DFT results

HSE06 run on O-deficient site (V_O) with added Cl close to the a-HfO2/a-In2O3 interface, 5.4 Å deep in a-HfO2, measured from interface 1 (remark: one site in one model; shallow levels aren't counted) finished: lowest-formation-energy charge state across the whole amorphous In2O3 band gap = 1 e